Computed values

Crystal; Space group; Method; Result
C13H17NO2Se; P-1; r²SCAN; r2SCAN gap without the coupling 2.19 eV
Ba2Mg7; R-3m, No. 166; r²SCAN; "elastic constant (C11) 42.2 GPa; elastic constant (C12) 17.1 GPa; elastic constant (C13) 16.4 GPa; elastic constant (C33) 53.6 GPa; elastic constant (C44) 17.2 GPa; elastic constant (C14) -0.3 GPa"